Simulation summary

[HSE] CuZn3InS5 [C2221]: calculated band gap = 2.19 eV